First-principles data

When TiSi (Pnma) is measured, the band gap is 0 eV (metallic, no gap). With r²SCAN, we obtain for FeB-type TiSi in Pnma a calculated bandgap of 0.00 eV.